First-principles data

Calculations on a Ga atom (neighbours O at 1.81, 1.87 and 1.89 Å; H at 1.61 Å; nearest metal Ga at 3.16 Å; 1.61 Å from the defect) at an O vacancy holding one H (charge 0; as H on metal; the missing O was bonded to 3 Ga; nearest metals Ga at 1.8 Å, Ga at 1.9 Å, Ga at 2.1 Å, Ga at 3.1 Å and Ga at 3.3 Å) in Ga<sub>2</sub>O<sub>3</sub> with an amorphous structure with DFT-r2SCAN (remark: not checked against measurements; a learned potential made the glass; this method's Ga and In couplings were 30 to 70% too small in two measured radicals; the isotropic part lacks core polarization; this form is never the stable one in HSE06) yield an isotropic hyperfine parameter for ⁶⁹Ga of 813 MHz, a principal hyperfine parameter A<sub>ii</sub>(⁶⁹Ga), smallest by absolute value of 780 MHz, a ⁶⁹Ga hyperfine principal value (intermediate in magnitude) of 780 MHz and a largest-magnitude ⁶⁹Ga A-tensor principal component of 880 MHz.

Calculations on a Ga atom (neighbours O at 1.79, 1.85, 1.89 and 1.92 Å; nearest metal Zn at 2.82 Å; 4.07 Å from the defect) at an O vacancy holding one H (charge 0; as H on metal; the missing O was bonded to 1 In, 1 Ga and 1 Zn; nearest metals Zn at 1.7 Å, In at 2.0 Å, Ga at 2.4 Å, Ga at 3.4 Å and Ga at 3.6 Å) in InGaZnO<sub>4</sub> quenched into the amorphous state at 3 K ps⁻¹ with HSE06 on r2SCAN geometries (remark: not checked against measurements; a learned potential made the glass; this method's Ga and In couplings were 30 to 70% too small in two measured radicals; the isotropic part lacks core polarization; this form is never the stable one in HSE06) yield an isotropic hyperfine parameter for ⁶⁹Ga of 42.3 MHz, a principal hyperfine parameter A<sub>ii</sub>(⁶⁹Ga), smallest by absolute value of 40.2 MHz, a ⁶⁹Ga hyperfine principal value (intermediate in magnitude) of 40.5 MHz and a largest-magnitude ⁶⁹Ga A-tensor principal component of 46.2 MHz.

Calculations on a Ga atom (neighbours O at 1.88, 1.89, 1.95, 1.99 and 2.00 Å; nearest metal Ga at 3.11 Å; 5.58 Å from the defect) at an O vacancy holding one H (charge 0; as H on metal; the missing O was bonded to 2 Ga and 1 Zn; nearest metals Zn at 1.9 Å, Ga at 1.9 Å, Ga at 2.3 Å, Zn at 3.3 Å and Ga at 3.3 Å) in non-crystalline Ga-Zn oxide of metal composition Ga:Zn = 1:1 with LAK on r2SCAN geometries (remark: not checked against measurements; a learned potential made the glass; the isotropic part lacks core polarization; this form is never the stable one in HSE06) yield an isotropic hyperfine parameter for ⁶⁹Ga of -18.0 MHz, a principal hyperfine parameter A<sub>ii</sub>(⁶⁹Ga), smallest by absolute value of -17.6 MHz, a ⁶⁹Ga hyperfine principal value (intermediate in magnitude) of -18.0 MHz and a largest-magnitude ⁶⁹Ga A-tensor principal component of -18.6 MHz.

With DFT-r2SCAN, we obtain for a Ga atom (neighbours O at 1.82, 1.82, 1.85 and 1.86 Å; nearest metal In at 2.81 Å; 2.46 Å from the defect) at interstitial H (charge 0; as unbonded H; nearest metals Zn at 2.3 Å, Ga at 2.5 Å, Zn at 2.7 Å, Ga at 2.7 Å and In at 2.7 Å) in amorphous In-Ga-Zn oxide (In:Ga:Zn = 1:2:1) (remark: a learned potential made the glass; this method's Ga and In couplings were 30 to 70% too small in two measured radicals; the isotropic part lacks core polarization; this form is never the stable one in HSE06) an isotropic hyperfine parameter for ⁶⁹Ga of -51.8 MHz, a principal hyperfine parameter A<sub>ii</sub>(⁶⁹Ga), smallest by absolute value of -50.0 MHz, a ⁶⁹Ga hyperfine principal value (intermediate in magnitude) of -51.4 MHz and a largest-magnitude ⁶⁹Ga A-tensor principal component of -54.0 MHz.

With LAK on r2SCAN geometries, we obtain for a Ga atom (neighbours O at 1.80, 1.84, 1.89 and 1.89 Å; nearest metal Zn at 2.65 Å; 3.98 Å from the defect) at an O vacancy holding one H (charge 0; as H on metal; the missing O was bonded to 4 Zn; nearest metals Zn at 1.8 Å, Zn at 1.8 Å, Zn at 2.2 Å, Zn at 2.7 Å and Zn at 3.3 Å) in non-crystalline Ga-Zn oxide of metal composition Ga:Zn = 1:5 (remark: not checked against measurements; a learned potential made the glass; it may ionize in a larger cell; the isotropic part lacks core polarization; this form is never the stable one in HSE06) an isotropic hyperfine parameter for ⁶⁹Ga of 98.0 MHz, a principal hyperfine parameter A<sub>ii</sub>(⁶⁹Ga), smallest by absolute value of 95.0 MHz, a ⁶⁹Ga hyperfine principal value (intermediate in magnitude) of 95.0 MHz and a largest-magnitude ⁶⁹Ga A-tensor principal component of 104 MHz.

With DFT-r2SCAN, we obtain for the metal with the most spin at an O vacancy (charge +1) in amorphous oxide with a metal composition of In:Ga:Zn = 1:4:1 (remark: not checked against measurements; a learned potential made the glass; this method's Ga and In couplings were 30 to 70% too small in two measured radicals; the isotropic part lacks core polarization; such forms are almost never the stable ones; some sites may ionize in a larger cell) an isotropic ⁶⁹Ga hyperfine coupling (mean over 23 sites where that is Ga) of 1863 MHz, an isotropic ⁶⁹Ga hyperfine coupling (lowest of 23 sites where that is Ga) of 929 MHz, an isotropic ⁶⁹Ga hyperfine coupling (highest of 23 sites where that is Ga) of 3405 MHz, a scatter (1σ) of the isotropic ⁶⁹Ga hyperfine coupling (over 23 sites where that is Ga) of 673 MHz, an isotropic ⁶⁹Ga hyperfine coupling (mean over the 19 sites where it's bonded to 3 O) of 1837 MHz and an isotropic ⁶⁹Ga hyperfine coupling (mean over the 4 sites where it's bonded to 4 O) of 1988 MHz.

With DFT-r2SCAN, we obtain for a Ga atom (neighbours O at 1.83, 1.84, 1.85 and 1.86 Å; nearest metal Ga at 3.01 Å; 6.86 Å from the defect) at an O vacancy holding one H (charge 0; as H on metal; the missing O was bonded to 1 In and 2 Ga; nearest metals Ga at 1.8 Å, In at 2.1 Å, Ga at 2.7 Å, Ga at 3.5 Å and Ga at 3.6 Å) in non-crystalline In-Ga oxide of metal composition In:Ga = 1:5 (remark: not checked against measurements; a learned potential made the glass; it may ionize in a larger cell; this method's Ga and In couplings were 30 to 70% too small in two measured radicals; the isotropic part lacks core polarization; this form is never the stable one in HSE06) an isotropic hyperfine parameter for ⁶⁹Ga of 260 MHz, a principal hyperfine parameter A<sub>ii</sub>(⁶⁹Ga), smallest by absolute value of 256 MHz, a ⁶⁹Ga hyperfine principal value (intermediate in magnitude) of 257 MHz and a largest-magnitude ⁶⁹Ga A-tensor principal component of 267 MHz.

Calculations on a Ga atom (neighbours O at 1.80, 1.83 and 1.84 Å; nearest metal Zn at 3.08 Å; 1.89 Å from the defect) at an O vacancy (charge +1; the missing O was bonded to 2 Ga and 1 Zn; nearest metals Ga at 1.6 Å, Ga at 1.9 Å, Zn at 2.1 Å, Zn at 3.0 Å and In at 3.2 Å) in amorphous oxide with a metal composition of In:Ga:Zn = 2:1:2 with HSE06 on r2SCAN geometries (remark: not checked against measurements; a learned potential made the glass; this method's Ga and In couplings were 30 to 70% too small in two measured radicals; the isotropic part lacks core polarization; this form is never the stable one in HSE06) yield an isotropic hyperfine parameter for ⁶⁹Ga of 298 MHz, a principal hyperfine parameter A<sub>ii</sub>(⁶⁹Ga), smallest by absolute value of 266 MHz, a ⁶⁹Ga hyperfine principal value (intermediate in magnitude) of 268 MHz and a largest-magnitude ⁶⁹Ga A-tensor principal component of 360 MHz.